compound; symmetry; observed; theory; remark; result
cryolite (Na₃AlF₆); -; refractive index = 1.338, size of the birefringence = 0.001 (cryolite, single crystal, at 589 nm); r²SCAN; -; "ε_inf 1.84; ε_ionic 4.23; refractive index n 1.36; refractive index anisotropy (Δn) 0.002; optical reflectivity at photon energies below Eg 0.023; optical polarizability 6.01 Å³ per formula unit"
LiFeAs₂O₇; C2; -; r2SCAN+U and HSE06; -; "ε_inf 3.48; refractive index n 1.86; refractive index anisotropy (Δn) 0.032; optical reflectivity at photon energies below Eg 0.091; optical polarizability 13.9 Å³ per formula unit; max. polar LO freq. 999 cm-1"
Sr₄Fe₃MoO₁₂; P4/mmm; -; HSE06; -; "ε_inf 6.77; refractive index n 2.60; refractive index anisotropy (Δn) 0.373; optical reflectivity at photon energies below Eg 0.198; optical polarizability 37.9 Å³ per formula unit"
BaY₂F₈; C2/m; refractive index = 1.51 (monoclinic, at 1000 nm, average over directions); r²SCAN; -; "ε_inf 2.45; ε_ionic 7.58; refractive index n 1.57; refractive index anisotropy (Δn) 0.027; optical reflectivity at photon energies below Eg 0.049; optical polarizability 12.0 Å³ per formula unit"
rhombohedral LaGaO3; R-3c; -; r²SCAN; -; "ε_inf 4.65; ε_ionic 26.1; refractive index n 2.16; refractive index anisotropy (Δn) 0.052; optical reflectivity at photon energies below Eg 0.134; optical polarizability 7.72 Å³ per formula unit"
hexagonal YGaO₃; P6₃cm; -; HSE06; -; "ε_inf 3.70; refractive index n 1.92; refractive index anisotropy (Δn) 0.006; optical reflectivity at photon energies below Eg 0.100; optical polarizability 6.94 Å³ per formula unit"
RuGe₄P₄; P1; -; r²SCAN; -; "ε_inf 15.2; ε_ionic 3.28; refractive index n 3.89; refractive index anisotropy (Δn) 0.147; optical reflectivity at photon energies below Eg 0.350; optical polarizability 32.2 Å³ per formula unit"
Y₆FeSi₂S₁₄; P3; -; HSE06; -; "ε_inf 6.35; refractive index n 2.52; refractive index anisotropy (Δn) 0.002; optical reflectivity at photon energies below Eg 0.186; optical polarizability 72.8 Å³ per formula unit"
(NH₄)₂VO(P₂O₇); P4bm; -; HSE06; -; "ε_inf 2.55; refractive index n 1.60; refractive index anisotropy (Δn) 0.059; optical reflectivity at photon energies below Eg 0.053; optical polarizability 15.8 Å³ per formula unit"
Al2SeS2; I41md; -; r2SCAN and r2SCAN+rVV10; -; "ε_inf 4.41; ε_ionic 2.24; refractive index n 2.10; refractive index anisotropy (Δn) 0.044; optical reflectivity at photon energies below Eg 0.126; optical polarizability 15.3 Å³ per formula unit"
Ca6Co3ScO12; C2; -; r2SCAN+U and HSE06; -; "ε_inf 4.37; refractive index n 2.09; refractive index anisotropy (Δn) 0.268; optical reflectivity at photon energies below Eg 0.124; optical polarizability 31.5 Å³ per formula unit; max. polar LO freq. 678 cm-1"
anosovite-type Ta₃N₅; -; -; HSE06; -; "ε_inf 8.43; refractive index n 2.90; refractive index anisotropy (Δn) 0.093; optical reflectivity at photon energies below Eg 0.238; optical polarizability 17.4 Å³ per formula unit"
La3CuSiS7; P63; -; r²SCAN; -; "ε_inf 6.49; ε_ionic 8.18; refractive index n 2.55; refractive index anisotropy (Δn) 0.056; optical reflectivity at photon energies below Eg 0.190; optical polarizability 42.0 Å³ per formula unit"
Ca₂GeTe₃; Immm; -; HSE06; -; "ε_inf 10.9; refractive index n 3.30; refractive index anisotropy (Δn) 0.865; optical reflectivity at photon energies below Eg 0.286; optical polarizability 33.3 Å³ per formula unit"
Ba₂GeO₄; Pnma; refractive index = 1.87 (orthorhombic, at 589 nm, greatest principal value); HSE06; -; "ε_inf 2.92; refractive index n 1.71; refractive index anisotropy (Δn) 0.022; optical reflectivity at photon energies below Eg 0.069; optical polarizability 12.9 Å³ per formula unit"
Sr₃Mn₂O₈; R3̄m; -; r2SCAN+U and HSE06; has imaginary modes; "ε_inf 3.72; refractive index n 1.93; refractive index anisotropy (Δn) 0.002; optical reflectivity at photon energies below Eg 0.101; optical polarizability 20.2 Å³ per formula unit; max. polar LO freq. 937 cm-1"
SnTa(PO4)3; R3c; -; HSE06; -; "ε_inf 2.74; refractive index n 1.65; refractive index anisotropy (Δn) 0.020; optical reflectivity at photon energies below Eg 0.061; optical polarizability 21.3 Å³ per formula unit"
Ca₂NbVO₆; P1̄; -; HSE06; -; "ε_inf 4.82; refractive index n 2.20; refractive index anisotropy (Δn) 0.040; optical reflectivity at photon energies below Eg 0.140; optical polarizability 15.7 Å³ per formula unit"
K₃Nd(PO₄)₂; P2₁/m; -; HSE06; -; "ε_inf 2.64; refractive index n 1.62; refractive index anisotropy (Δn) 0.040; optical reflectivity at photon energies below Eg 0.057; optical polarizability 16.9 Å³ per formula unit"
VRhSn; F-43m; -; HSE06; -; "ε_inf 24.8; refractive index n 4.98; refractive index anisotropy (Δn) 0.000; optical reflectivity at photon energies below Eg 0.443; optical polarizability 11.5 Å³ per formula unit"
TlTbS₂; R3̄m; -; r2SCAN and r2SCAN+rVV10; -; "ε_inf 6.69; ε_ionic 15.2; refractive index n 2.59; refractive index anisotropy (Δn) 0.104; optical reflectivity at photon energies below Eg 0.196; optical polarizability 16.2 Å³ per formula unit"
KMoO(PO₄)Cl; P4/nmm; -; HSE06; -; "ε_inf 2.81; refractive index n 1.68; refractive index anisotropy (Δn) 0.054; optical reflectivity at photon energies below Eg 0.064; optical polarizability 13.8 Å³ per formula unit"
K₂TaCl₆; Fm3̄m; K2TaCl6 (phase not stated): refractive index = 1.789; PBEsol+U; has imaginary modes; "ε_inf 3.30; refractive index n 1.82; refractive index anisotropy (Δn) 0.000; optical reflectivity at photon energies below Eg 0.084; optical polarizability 25.1 Å³ per formula unit; max. polar LO freq. 327 cm-1"
Co2In2O7; I41/amd; -; HSE06; -; "ε_inf 8.14; refractive index n 2.85; refractive index anisotropy (Δn) 0.066; optical reflectivity at photon energies below Eg 0.231; optical polarizability 18.8 Å³ per formula unit"
CaGeTe₂; Pm; -; HSE06; -; "ε_inf 11.8; refractive index n 3.44; refractive index anisotropy (Δn) 0.694; optical reflectivity at photon energies below Eg 0.302; optical polarizability 22.8 Å³ per formula unit"
AgAuTeS₃; P2₁/m; -; HSE06; -; "ε_inf 9.32; refractive index n 3.05; refractive index anisotropy (Δn) 0.683; optical reflectivity at photon energies below Eg 0.256; optical polarizability 24.6 Å³ per formula unit"
AgCoPO4; P-1; -; HSE06; -; "ε_inf 3.42; refractive index n 1.85; refractive index anisotropy (Δn) 0.022; optical reflectivity at photon energies below Eg 0.089; optical polarizability 8.73 Å³ per formula unit"
La₂AgCuO₂Se₂; P4̄m2; -; r²SCAN; has imaginary modes; "ε_inf 6.88; refractive index n 2.62; refractive index anisotropy (Δn) 0.125; optical reflectivity at photon energies below Eg 0.201; optical polarizability 24.2 Å³ per formula unit; max. polar LO freq. 532 cm-1"
Ba₂Gd₂Si₄O₁₃; C2/c; -; HSE06; -; "ε_inf 3.05; refractive index n 1.75; refractive index anisotropy (Δn) 0.030; optical reflectivity at photon energies below Eg 0.074; optical polarizability 27.9 Å³ per formula unit"
pyrochlore Gd₂Hf₂O₇; -; -; HSE06; -; "ε_inf 4.06; refractive index n 2.01; refractive index anisotropy (Δn) 0.000; optical reflectivity at photon energies below Eg 0.113; optical polarizability 17.6 Å³ per formula unit"
GaSb3(PO4)6; R3; -; r²SCAN; -; "ε_inf 2.79; ε_ionic 3.67; refractive index n 1.67; refractive index anisotropy (Δn) 0.006; optical reflectivity at photon energies below Eg 0.063; optical polarizability 39.2 Å³ per formula unit"
YN; P6₃/mmc; -; HSE06; -; "ε_inf 5.76; refractive index n 2.40; refractive index anisotropy (Δn) 0.193; optical reflectivity at photon energies below Eg 0.169; optical polarizability 5.02 Å³ per formula unit"